Formula; Symmetry; System; Functional; Remark; Result
NiGa2S4; -; neutral S vacancy (3-fold site) in a sheet, 28-atom cell; DFT (PBEsol); doubtful; "N(E) within ~0.4 eV of EF 0.358 states/eV per atom; spin polarisation near the Fermi level 0.97 %; total spin moment per cell 2.811 μB; highest spin magnetic moment among all atomic sites 0.828 μB"
Hf2ZrTi2N5; R-3m; C substituting for N (next to 6 Hf), 5% C; DFT (PBEsol); -; N(E) within ~0.4 eV of EF 0.347 states/eV per atom
W3ZrS8 (tungsten zirconium sulfide); #187; -; PBE+D3(BJ); -; N(E) within ~0.4 eV of EF 0.126 states/eV per atom
HfTaC2 (hafnium tantalum carbide); #166; -; rev-vdW-DF2; -; N(E) within ~0.4 eV of EF 0.264 states/eV per atom
InBAl2Sb4; #25; -; revPBE+D3(BJ); -; N(E) within ~0.4 eV of EF 0.048 states/eV per atom
intermetallic NbMoAl6; #123; neutral O at an interstitial site, 32-atom host supercell; PBEsol+U; doubtful; N(E) within ~0.4 eV of EF 0.341 states/eV per atom
intermetallic Ru9Rh; #187; Pd substitutional on Ru (site 4 of 5), 2.78% Pd-doped; DFT (r2SCAN); -; N(E) within ~0.4 eV of EF 0.880 states/eV per atom
intermetallic Li3In; #225; Mn substitutional on Li (next to 8 Li), 1-in-24 replacement; vdW-DF-cx; -; "N(E) within ~0.4 eV of EF 0.395 states/eV per atom; spin polarisation near the Fermi level -5.68 %; total spin moment per cell 3.345 μB; highest spin magnetic moment among all atomic sites 3.929 μB"
Chevrel-phase Mo6SnS8; -; neutral Sn on the Mo site, 30-atom host supercell; DFT (r2SCAN); doubtful: the average over energy may be far from the value at the Fermi level itself, and can even change the other way; N(E) within ~0.4 eV of EF 0.295 states/eV per atom
Mo3ReS6Se2; #8; -; DFT (PBE); -; N(E) within ~0.4 eV of EF 0.263 states/eV per atom
Hf3Zr3N4 (hafnium zirconium nitride); #8; -; LAK; -; N(E) within ~0.4 eV of EF 0.500 states/eV per atom
Y2AlSi2 (yttrium aluminum silicide); #12; neutral Al on the Y site, 35-atom host supercell; r2SCAN+SOC; -; N(E) within ~0.4 eV of EF 0.392 states/eV per atom